Computed values

PET-OMAD-S (machine-learned potential) gives Sc2HfZn6 (P6/mmm) a G_VRH of 54.19 GPa, a VRH-averaged elastic modulus E of 135.5 GPa, a C11 of 187.1 GPa, a C12 of 54.30 GPa, a C13 of 57.07 GPa and a C33 of 119.8 GPa.

r2SCAN gives Mg2STe (I-42d) a G_VRH of 17.22 GPa, a VRH-averaged elastic modulus E of 46.16 GPa, a C11 of 61.10 GPa, a C12 of 41.50 GPa, a C13 of 41.66 GPa and a C33 of 60.72 GPa.

PET-OMAD-S (machine-learned potential) predicts that Mo4Nb4W3 (C2/m) has a G_VRH of 77.68 GPa, a VRH-averaged elastic modulus E of 209.2 GPa, a Poisson's ratio νH in the Hill approximation of 0.347, an aggregate compressional wave velocity VP of 5.205 km s⁻¹, a polycrystalline shear wave velocity of 2.521 km s⁻¹ and a Debye characteristic temperature from elastic data of 333.7 K.

PET-MAD-S 1.6 (machine-learned potential) gives Au2Ga4Sc3 (C2/m) a G_VRH of 51.93 GPa, a VRH-averaged elastic modulus E of 131.4 GPa, a Poisson's ratio νH in the Hill approximation of 0.265, an aggregate compressional wave velocity VP of 4.464 km s⁻¹, a polycrystalline shear wave velocity of 2.524 km s⁻¹ and a Debye characteristic temperature from elastic data of 317.2 K.

WC predicts that OSSi (I212121) has a G_VRH of 27.52 GPa, a VRH-averaged elastic modulus E of 65.31 GPa, a Poisson's ratio νH in the Hill approximation of 0.186, an aggregate compressional wave velocity VP of 5.498 km s⁻¹, a polycrystalline shear wave velocity of 3.413 km s⁻¹ and a Debye characteristic temperature from elastic data of 428.7 K.

r2SCAN gives Cd2Mg2S3Te (Cm) a G_VRH of 17.35 GPa, a VRH-averaged elastic modulus E of 46.97 GPa, a MgCdTe2–MgCdS2 mixing energy (Cm endmembers as reference) of 51.13 meV/atom, a Poisson's ratio νH in the Hill approximation of 0.353, an aggregate compressional wave velocity VP of 4.422 km s⁻¹ and a polycrystalline shear wave velocity of 2.106 km s⁻¹.

MACE-MPA-0 (machine-learned potential) predicts that CoFe7Mn2 (P1) has a G_VRH of 80.94 GPa, a VRH-averaged elastic modulus E of 205.3 GPa, a maximum phonon frequency at Γ (simulation cell) of 248.3 cm⁻¹, a Poisson's ratio νH in the Hill approximation of 0.269, an aggregate compressional wave velocity VP of 5.644 km s⁻¹ and a polycrystalline shear wave velocity of 3.175 km s⁻¹.

MACE-MPA-0 (machine-learned potential) gives FeTa2V (Fm-3m) a G_VRH of 68.67 GPa, a VRH-averaged elastic modulus E of 186.8 GPa, a C11 of 344.5 GPa, a C12 of 161.1 GPa, a C44 of 56.50 GPa and a Poisson's ratio νH in the Hill approximation of 0.360.

PET-OMat-S (machine-learned potential) predicts that As6Ba3Ir3Ni2Ru (F222) has a G_VRH of 29.06 GPa, a VRH-averaged elastic modulus E of 76.58 GPa, a maximum phonon frequency at Γ (simulation cell) of 250.1 cm⁻¹, a BaRuIrAs2–BaNiIrAs2 mixing energy (I-4m2 endmembers as reference) of -3.553 meV/atom, a Poisson's ratio νH in the Hill approximation of 0.317 and an aggregate compressional wave velocity VP of 3.567 km s⁻¹.

PET-MAD-S 1.6 (machine-learned potential) predicts that Ga5PdSc3 (P-62m) has a G_VRH of 59.93 GPa, a VRH-averaged elastic modulus E of 148.4 GPa, a C11 of 159.1 GPa, a C12 of 49.21 GPa, a C13 of 65.39 GPa and a C33 of 174.4 GPa.

PET-OMat-S (machine-learned potential) predicts that Cu2Sn2As2PSb (P1) has a G_VRH of 14.37 GPa, a VRH-averaged elastic modulus E of 39.83 GPa, a maximum phonon frequency at Γ (simulation cell) of 317.9 cm⁻¹, a Cu2Sn2P3Sb–Cu2Sn2As3Sb mixing energy (C2 endmembers as reference) of -2.443 meV/atom, a Poisson's ratio νH in the Hill approximation of 0.386 and an aggregate compressional wave velocity VP of 3.745 km s⁻¹.

SevenNet-0 (machine-learned potential) gives Li2TlAsSe4 (I-42m) (remark: doubtful: it relaxed to a cell whose proportions differ from the given one's by over 8%) a G_VRH of 5.45 GPa, a VRH-averaged elastic modulus E of 14.85 GPa, a C11 of 31.76 GPa, a C12 of 16.64 GPa, a C13 of 14.66 GPa and a C33 of 17.01 GPa.

MACE-MPA-0 (machine-learned potential) predicts that FeGa3Sc4 (P4/mmm) has a G_VRH of 39.38 GPa, a VRH-averaged elastic modulus E of 102.5 GPa, a C11 of 122.0 GPa, a C12 of 60.74 GPa, a C13 of 75.39 GPa and a C33 of 108.6 GPa.

PBEsol gives AgHgRbSe2 (I-4m2) a G_VRH of 10.34 GPa, a VRH-averaged elastic modulus E of 27.64 GPa, a Poisson's ratio νH in the Hill approximation of 0.336, an aggregate compressional wave velocity VP of 2.463 km s⁻¹, a polycrystalline shear wave velocity of 1.223 km s⁻¹ and a Debye characteristic temperature from elastic data of 137.1 K.

SevenNet-0 (machine-learned potential) gives AlCoCuIr (F-43m) a G_VRH of 46.99 GPa, a VRH-averaged elastic modulus E of 130.9 GPa, a C11 of 222.8 GPa, a C12 of 192.4 GPa, a C44 of 95.52 GPa and a Poisson's ratio νH in the Hill approximation of 0.392.

MACE-MPA-0+D3(BJ) (machine-learned potential) gives LuO8ScTa2 (P2) a G_VRH of 62.32 GPa, a VRH-averaged elastic modulus E of 164.7 GPa, a maximum phonon frequency at Γ (simulation cell) of 810.0 cm⁻¹, a ScTaO4–LuTaO4 mixing energy (P2/c endmembers as reference) of 5.223 meV/atom, a Poisson's ratio νH in the Hill approximation of 0.322 and an aggregate compressional wave velocity VP of 5.401 km s⁻¹.

PET-OMAD-S (machine-learned potential) gives InN2Sc (Pmc21) a G_VRH of 42.16 GPa, a VRH-averaged elastic modulus E of 114.7 GPa, a Poisson's ratio νH in the Hill approximation of 0.360, an aggregate compressional wave velocity VP of 6.042 km s⁻¹, a polycrystalline shear wave velocity of 2.828 km s⁻¹ and a Debye characteristic temperature from elastic data of 386.2 K.

EAM (force field) gives Pt10TiZr (C2/m) a G_VRH of 33.68 GPa, a VRH-averaged elastic modulus E of 95.76 GPa, a maximum phonon frequency at Γ (simulation cell) of 229.9 cm⁻¹, a TiPt5–ZrPt5 mixing energy (Cmmm endmembers as reference) of -1.318 meV/atom, a Poisson's ratio νH in the Hill approximation of 0.422 and an aggregate compressional wave velocity VP of 3.698 km s⁻¹.

PET-MAD-S 1.6 (machine-learned potential) predicts that CuAgIn4Sb2Se4 (C222) has a G_VRH of 16.69 GPa, a VRH-averaged elastic modulus E of 44.89 GPa, a maximum phonon frequency at Γ (simulation cell) of 198.1 cm⁻¹, a Poisson's ratio νH in the Hill approximation of 0.345, an aggregate compressional wave velocity VP of 3.522 km s⁻¹ and a polycrystalline shear wave velocity of 1.713 km s⁻¹.

PET-MAD-S 1.6 (machine-learned potential) predicts that Ge3N2Sc8Sn (Amm2) has a G_VRH of 61.12 GPa, a VRH-averaged elastic modulus E of 151.2 GPa, a maximum phonon frequency at Γ (simulation cell) of 586.1 cm⁻¹, a Sc4Sn2N–Sc4Ge2N mixing energy (I4/mmm endmembers as reference) of 12.33 meV/atom, a Poisson's ratio νH in the Hill approximation of 0.237 and an aggregate compressional wave velocity VP of 6.213 km s⁻¹.

PET-MAD-S 1.6 (machine-learned potential) gives InSSe2Y4 (I4/mmm) a G_VRH of 34.41 GPa, a VRH-averaged elastic modulus E of 89.57 GPa, a C11 of 166.9 GPa, a C12 of 30.46 GPa, a C13 of 27.70 GPa and a C33 of 171.4 GPa.

PET-MAD-S 1.6 (machine-learned potential) predicts that Ge3Ru8SnTi4 (Pm-3m) has a G_VRH of 121.8 GPa, a VRH-averaged elastic modulus E of 304.7 GPa, a maximum phonon frequency at Γ (simulation cell) of 338.6 cm⁻¹, a TiRu2Ge–TiRu2Sn mixing energy (Fm-3m endmembers as reference) of 5.837 meV/atom, a Poisson's ratio νH in the Hill approximation of 0.251 and an aggregate compressional wave velocity VP of 6.122 km s⁻¹.

SevenNet-0 (machine-learned potential) predicts that Ag2SiTe3 (Cmc21) has a G_VRH of 7.96 GPa, a VRH-averaged elastic modulus E of 22.29 GPa, a maximum phonon frequency at Γ (simulation cell) of 338.4 cm⁻¹, a Poisson's ratio νH in the Hill approximation of 0.400, an aggregate compressional wave velocity VP of 2.935 km s⁻¹ and a polycrystalline shear wave velocity of 1.199 km s⁻¹.

MACE-MPA-0 (machine-learned potential) gives Ga2Al3PSb2As2 (C2) a G_VRH of 31.04 GPa, a VRH-averaged elastic modulus E of 80.10 GPa, a maximum phonon frequency at Γ (simulation cell) of 371.8 cm⁻¹, a Ga2Al3PAs4–Ga2Al3PSb4 mixing energy (Imm2 endmembers as reference) of 14.58 meV/atom, a Poisson's ratio νH in the Hill approximation of 0.290 and a Vickers hardness HV from an empirical formula of 4.687 GPa.